vdW-DF-cx run on Pb3CdS2Se2 (space group R3m), -1.5% biaxial strain in the (11-20) plane (remark: doubtful) finished: conduction-band effective mass = 0.16 m_0